DFT results

According to PBEsol on HSE06 geometries, a complex of an interstitial F atom and a Nb-on-Zr substitution (Fᵢ–Nb_Zr) in monoclinic ZrO₂ (charge +1, spin 1/2, about C1 symmetry, nucleus: Zr with 7 O at 2.05 to 2.28 Å, 3.03 Å from the atom with the most spin) (remark: a lower, rearranged state exists) has a quadrupole interaction constant eQV_zz/h for zirconium-91 of -20.8 MHz and a net unpaired spin inside the atomic Voronoi polyhedron of -0.005 electrons.

According to r²SCAN with a full core hole, an O atom (of a hydroxyl; neighbours Ga at 1.90 Å (which has 4 O), Zn at 2.04 Å (4 O), Zn at 2.26 Å (5 O); H at 1.011 Å; 1.01 Å from the defect) at interstitial H (charge +1; as a hydroxyl; nearest metals Zn at 2.3 Å, Zn at 2.5 Å, Ga at 2.6 Å, Zn at 2.8 Å and Zn at 2.9 Å) in a-Ga-Zn-O (cation ratio Ga:Zn = 1:2) (remark: such values missed their lab check; a learned potential made the glass) has an O K-edge onset energy relative to that of the same atom in the defect-free cell of 1.30 eV and an O K-edge NEXAFS centroid shift referenced to the same atom without the defect of 0.97 eV.

At the optB88-vdW//rev-vdW-DF2 level, the step Si₂H₆* + F* → SiH₃SiH₂* + HF* on Si-terminated Mo₃Si(110) at a pre-existing F coverage of 14.8 per nm² (1.35 nm² cell) (remark: the same calculation in rev-vdW-DF2 missed its lab check on clean surfaces' barriers; the layer has a lower arrangement that the search missed; the barrier may be too high, as the path starts above the reactants' lowest state; the surface itself rearranges; the layer rearranges into a higher form than its reference, and a lower one may exist; may include a further rebuilding of the surface; the clean surface was searched harder than the layer; it binds differently on the clean surface) shows a transition-state destabilisation relative to the clean surface, both energies referenced to the gas (positive = less stable) of 2.44 eV.

At the r²SCAN on HSE06 geometries level, a complex of a Si-on-In substitution and a Mo-on-In substitution (Si_In–Mo_In) in bixbyite In₂O₃ (Ia3̄, No. 206) (charge +2, spin 1, on the In site with 6 O at a mean 2.19 Å and the In site with 6 O at a mean 2.19 Å, about C1 symmetry, nucleus: In with 6 O at 2.15 to 2.37 Å, 3.3 Å from the atom with the most spin) (remark: the isotropic part lacks core polarization) shows a Fermi contact hyperfine parameter a of ¹¹⁵In of 243 MHz and a b(¹¹⁵In) (A∥ = a + 2b) of 1.56 MHz.

According to HISS, a substitutional Cl atom (Cl_C) in cubic diamond (C) (net spin 1 μB at charge +2 and 2 μB at charge +1) (remark: the spin is unsure) has a configuration-coordinate difference ΔQ between the q = +2 and q = +1 equilibrium geometries of 1.11 amu^½ Å and a largest atomic displacement between the +2 and +1 charge states of 0.18 angstrom.

At the HSE level, the Sb–vacancy pair (E center) (v_Ge–Sb_Ge) in Ge (at the measured lattice, charge 0, spin 1/2, about Cs symmetry, nucleus: Ge with 4 Ge at 2.45 to 2.47 Å, 2.47 Å from the atom with the most spin) (remark: the isotropic part lacks core polarization) shows a ⁷³Ge hyperfine principal value A1 (ordered by increasing magnitude) of -4.33 MHz, a ⁷³Ge A-tensor principal component (second largest in magnitude) of -5.23 MHz and a largest-magnitude principal value of the ⁷³Ge hyperfine tensor of -11.3 MHz.

According to ωB97M-V/C-PCM//B3LYP-D4, the aqueous cleavage of the Si-N bond of the silicon oxynitride cluster model Si(OSiH₃)₂(NH₂)-NHSiH₃ by F⁻ with NH₄⁺ (3 further explicit waters, etchant at 1 mol/L, its parts already together, associative path) (remark: this method missed its lab check; ωB97M-V's Si-N barriers are far below those from measured etch rates) has an activation free energy at 25 °C (largest rise from the reactants or any earlier minimum) of 40.6 kJ/mol and a log₁₀(k_TST/s⁻¹) per bond (25 °C, [preassociated etchant] = 1 M) of 5.7.

According to HSE, a Rh-on-Mo substitution (Rh_Mo) in 3R-MoS₂ (R3m, No. 160) (with the pure elements as reservoirs) (remark: a hybrid suits this metal reservoir poorly; not checked against measurements) has a defect formation energy at mid-gap of 3.88 eV, a lowest-formation-energy charge state at midgap of -1 e, an energy of formation for net charge +1 with the electron chemical potential at the VBM of 3.64 eV, an energy of formation for net charge 0 with the electron chemical potential at the VBM of 3.93 eV, an energy of formation for net charge -1 with the electron chemical potential at the VBM of 4.53 eV and an energy of formation for net charge -2 with the electron chemical potential at the VBM of 5.68 eV.